First-principles data

With DFT-PBE, we obtain for pentamolybdenum trisilicide (P63/mcm, #193) (uniaxially strained by -3% along [0001]) a density of states within about 0.4 eV of the Fermi level of 0.796 states/eV per atom, an energy relative to the unstrained cell of 14.85 meV/atom and a uniaxial stress, positive in tension of -10.75 GPa.
Calculations on AlTaSe4 (P-6m2) (at 1.5 GPa) with r2SCAN+rVV10 yield a density of states within about 0.4 eV of the Fermi level of 0.648 states/eV per atom.
With DFT-PBEsol, we obtain for Sc2Fe17C3 (R-3m) (-1.2% uniaxial strain along [0001]) a density of states within about 0.4 eV of the Fermi level of 1.078 states/eV per atom, a spin polarisation near the Fermi level of -5.55 %, a largest spin moment on one atom of 2.312 μB, an energy relative to the unstrained cell of 1.448 meV/atom and a uniaxial stress, positive in tension of -3.430 GPa.
With RPBE, we obtain for CoFeMn (Fmm2, #42) a density of states within about 0.4 eV of the Fermi level of 1.299 states/eV per atom and a largest spin moment on one atom of 2.022 μB.
Calculations on Sb16Te3 (R-3m) (+2% biaxial strain in the (0001) plane) with PBE+D3(BJ) yield a density of states within about 0.4 eV of the Fermi level of 0.228 states/eV per atom, an energy relative to the unstrained cell of 6.514 meV/atom and a mean in-plane stress, positive in tension of 1.711 GPa.
Calculations on F5O7V6 (Amm2, #38) (Amm2 site ordering, fraction of unlike pairs = 60%) with WC yield a density of states within about 0.4 eV of the Fermi level of 0.496 states/eV per atom, a spin polarisation near the Fermi level of 98.60 % and a largest spin moment on one atom of 2.020 μB.
With DFT-PBEsol, we obtain for CoPtRu2Si8 (R3m, #160) a density of states within about 0.4 eV of the Fermi level of 0.366 states/eV per atom.
Calculations on WMo2ReS8 (Imm2) (+1.6% biaxial strain in the (010) plane) with GFN1-xTB (tight binding) (remark: doubtful: it relaxed to a cell whose proportions differ from the given one's by over 8%) yield a density of states within about 0.4 eV of the Fermi level of 0.232 states/eV per atom, an energy relative to the unstrained cell of 4.880 meV/atom and a mean in-plane stress, positive in tension of 2.807 GPa.
With DFT-PBEsol, we obtain for Ti2CoPtSi2 (P21/m) (+3.6% uniaxial strain along [100]) a density of states within about 0.4 eV of the Fermi level of 0.650 states/eV per atom, an energy relative to the unstrained cell of 11.69 meV/atom and a uniaxial stress, positive in tension of 7.774 GPa.
With PW91, we obtain for La3N3O4Ta2 (I-4m2, #119) (uniaxially strained by -1.5% along [110]) a density of states within about 0.4 eV of the Fermi level of 0.261 states/eV per atom.
With WC, we obtain for O8TaTi2Zr (Cmm2, #35) (remark: doubtful) a density of states within about 0.4 eV of the Fermi level of 0.344 states/eV per atom and a spin polarisation near the Fermi level of 54.72 %.
Calculations on indium metal (R-3m, #166) with DFT (LDA) (remark: doubtful) yield a density of states within about 0.4 eV of the Fermi level of 0.454 states/eV per atom.
With DFT-PBE, we obtain for Co2GeNi2Si (Pm, #6) a density of states within about 0.4 eV of the Fermi level of 0.786 states/eV per atom.
With DFT-PBEsol, we obtain for GaIn5Li6 (P3m1, #156) a density of states within about 0.4 eV of the Fermi level of 0.190 states/eV per atom.
Calculations on NiSi8Ti7 (Pm, #6) with DFT-r2SCAN yield a density of states within about 0.4 eV of the Fermi level of 0.545 states/eV per atom.
Calculations on Ni2GeSi (P21/m) (-1% biaxial strain in the (001) plane) with DFT-r2SCAN yield a density of states within about 0.4 eV of the Fermi level of 0.273 states/eV per atom.
Calculations on Au3CuSn4 (Pmma, #51) (uniaxially strained by +3% along [001]) with DFT-PBE yield a density of states within about 0.4 eV of the Fermi level of 0.367 states/eV per atom.
With DFT-PBEsol, we obtain for B2SiTi5 (I4/mcm, #140) a density of states within about 0.4 eV of the Fermi level of 1.247 states/eV per atom.
Calculations on Mo3S8Zr (Pmm2, #25) (+2.4% biaxial strain parallel to (010)) with rev-vdW-DF2 (remark: doubtful: the average over energy may be far from the value at the Fermi level itself, and can even change the other way) yield a density of states within about 0.4 eV of the Fermi level of 0.314 states/eV per atom.
With DFT-r2SCAN, we obtain for HfNb2Si8Zr (Imm2, #44) a density of states within about 0.4 eV of the Fermi level of 0.376 states/eV per atom.
Calculations on Co3NiSi8 (Cmmm) (+2% uniaxial strain along [010], other dimensions held) with DFT-r2SCAN yield a density of states within about 0.4 eV of the Fermi level of 0.248 states/eV per atom, an energy relative to the unstrained cell of 3.915 meV/atom and a uniaxial stress, positive in tension of 4.934 GPa.
With DFT-PBEsol, we obtain for Cu3Se2Te (P3m1, #156) (+3% biaxial strain in (0001), no Poisson relaxation) a density of states within about 0.4 eV of the Fermi level of 0.363 states/eV per atom and an energy relative to the unstrained cell of 14.61 meV/atom.
Calculations on cobalt monoaluminide (Imma, #74) with DFT-PBE (remark: doubtful) yield a density of states within about 0.4 eV of the Fermi level of 0.915 states/eV per atom and a spin polarisation near the Fermi level of -8.76 %.
With DFT (LDA), we obtain for CoNiSi4 (C2/m, #12) (-4.5% biaxial strain parallel to (010)) a density of states within about 0.4 eV of the Fermi level of 0.203 states/eV per atom, an energy relative to the unstrained cell of 64.09 meV/atom and a mean in-plane stress, positive in tension of -20.19 GPa.